First-principles data

With r²SCAN, we obtain for Ti2NbVSi4 (Pmmm) a formation energy per atom of -0.43 eV atom⁻¹.

Calculations on Co2Nb3Ge4 (C2/m, no. 12) with DFT-LDA yield a density of states within about 0.2 eV of the Fermi energy of 0.743 states/eV per atom, a spin polarization ratio near the Fermi energy of -2.48 % and a largest single-site spin moment (m_max) of 0.261 μ_B.